Simulation summary

Crystal	Symmetry	System	Method	Remark	Result	experiment
ZrHfAl₄C₅	R3m, no. 160	at a pressure of 3 GPa	LDA	-	density of states within about 0.4 eV of the Fermi level 0.158 states/eV per atom	-
Ba2Ti2Fe2As4O	I4/mmm	-	rSCAN	doubtful	density of states within about 0.4 eV of the Fermi level 0.613 states/eV per atom	-
WSn₄S₂Se₈	P3m1, no. 156	-	r²SCAN	-	density of states within about 0.4 eV of the Fermi level 0.199 states/eV per atom	-
GaAl5N4As2	P3m1	-	PBEsol	-	density of states within about 0.4 eV of the Fermi level 0.130 states/eV per atom	-
TiSiC₂	P3m1, no. 156	-	PBEsol	-	density of states within about 0.4 eV of the Fermi level 0.450 states/eV per atom	-
MoTaHfC₃	C2/c, no. 15	-	LDA	-	density of states within about 0.4 eV of the Fermi level 0.401 states/eV per atom	-
Mo₂WTaS₈	Pmm2, no. 25	-	GFN1-xTB (tight binding)	-	density of states within about 0.4 eV of the Fermi level 0.306 states/eV per atom; shear modulus (Hill average) 28.71 GPa; Young's modulus (Hill average) 74.03 GPa	-
Si6C5Ge	Cm	-1.5% biaxial strain in the (010) plane	PBEsol	-	density of states within about 0.4 eV of the Fermi level 0.100 states/eV per atom; mean in-plane stress, positive in tension -7.117 GPa	-
AuCuSn2	C2/m	-3% uniaxial strain along [001]	PBE	-	density of states within about 0.4 eV of the Fermi level 0.373 states/eV per atom; uniaxial stress, positive in tension -4.022 GPa	-
NiPtAg2Au4	P4/mmm	-	PBE	-	density of states within about 0.4 eV of the Fermi level 0.501 states/eV per atom	-
In₂GaAs₃	Cmcm, no. 63	-	PBEsol	-	density of states within about 0.4 eV of the Fermi level 0.488 states/eV per atom	-
Al₃In₃N₅P	P3m1, no. 156	(0001) plane strained biaxially by +0.8%	r²SCAN	-	density of states within about 0.4 eV of the Fermi level 0.081 states/eV per atom; mean in-plane stress, positive in tension 1.766 GPa	-
Co2Pt5NiSi8	Cm	+1% uniaxial strain along [100]	PBEsol	-	density of states within about 0.4 eV of the Fermi level 0.258 states/eV per atom; energy relative to the unstrained cell 0.843 meV/atom; uniaxial stress, positive in tension 2.065 GPa	-
Li2CuO2	C2/c	-	LDA	doubtful	density of states within about 0.4 eV of the Fermi level 0.501 states/eV per atom; largest spin moment on one atom 0.175 μB; energy relative to the Immm order 142.8 meV/atom	Li2CuO2 (Immm): ordered moment = 0.92 μB (for Cu, very low temperature)
CrMo₂N₃	R3̄c, no. 167	-	PBEsol	-	density of states within about 0.4 eV of the Fermi level 0.634 states/eV per atom; energy relative to the R-3 order 13.21 meV/atom	-
TiWO₄	Pmn2₁, no. 31	at a pressure of 2 GPa	PBEsol	-	density of states within about 0.4 eV of the Fermi level 0.425 states/eV per atom	-
V₄NbSi₃	I4/mcm, no. 140	-	r²SCAN	-	density of states within about 0.4 eV of the Fermi level 0.694 states/eV per atom	-
WV₄TaC₆	P6̄, no. 174	biaxially strained by +1.6% in the (0001) plane, cell otherwise fixed	PBEsol	-	density of states within about 0.4 eV of the Fermi level 0.866 states/eV per atom; energy relative to the unstrained cell 10.25 meV/atom; mean in-plane stress, positive in tension 10.49 GPa	-
Sn₂ReMoS₈	Pmm2, no. 25	-	LAK	-	density of states within about 0.4 eV of the Fermi level 0.247 states/eV per atom	-
tetragonal TiBe₁₂	-	-	LDA	-	density of states within about 0.4 eV of the Fermi level 0.222 states/eV per atom	-
Cd₅CoO₆	P3m1, no. 156	-	PBEsol	doubtful	density of states within about 0.4 eV of the Fermi level 0.221 states/eV per atom	-
BiIn₇Au₄	Amm2, no. 38	-	PBEsol	-	density of states within about 0.4 eV of the Fermi level 0.351 states/eV per atom	-
SnSi7C4Ge4	P3m1	-	LDA	-	density of states within about 0.4 eV of the Fermi level 0.144 states/eV per atom	-
MnSe₂ (manganese diselenide)	Pa3̄, no. 205	-	RPBE	-	density of states within about 0.4 eV of the Fermi level 0.591 states/eV per atom; spin polarisation near the Fermi level -84.19 %; largest spin moment on one atom 1.161 μB	MnSe2 (cubic, Pa-3): ordered moment = 5 μB (for Mn, 4.2 K)
Pt3Sb2Se2	I213	-	r²SCAN	-	density of states within about 0.4 eV of the Fermi level 0.283 states/eV per atom	-
Cu₈Ag₆PtNi	Pm, no. 6	biaxially strained by +2.4% in the (010) plane, cell otherwise fixed	PBEsol	-	density of states within about 0.4 eV of the Fermi level 0.415 states/eV per atom; mean in-plane stress, positive in tension 7.039 GPa	-
Al₂TiLa₃O₉	P4/mmm, no. 123	-	PBE	-	density of states within about 0.4 eV of the Fermi level 0.185 states/eV per atom; spin polarisation near the Fermi level 29.96 %; largest spin moment on one atom 0.357 μB	-
FeTe	Cmme	-	LDA	-	density of states within about 0.4 eV of the Fermi level 0.871 states/eV per atom; largest spin moment on one atom 1.644 μB	FeTe (P4/nmm): ordered moment = 2 μB (for Fe, approximate value, slight excess Fe, neutron diffraction)
MnSeTe	P2₁/c, no. 14	-	PBE	-	density of states within about 0.4 eV of the Fermi level 0.659 states/eV per atom; spin polarisation near the Fermi level 9.79 %; largest spin moment on one atom 3.301 μB	-
Sc₂TeSe	P3m1, no. 156	-1.5% uniaxial strain parallel to [11̄00]	r²SCAN	-	density of states within about 0.4 eV of the Fermi level 0.543 states/eV per atom	-
Ga₄NPAs₂	Amm2, no. 38	ordered, space group Imm2, 50% unlike pairs	PBEsol	doubtful	density of states within about 0.4 eV of the Fermi level 0.112 states/eV per atom	-
SnCuAg₂	P3m1, no. 156	at a pressure of 4 GPa	LDA	doubtful	density of states within about 0.4 eV of the Fermi level 0.310 states/eV per atom	-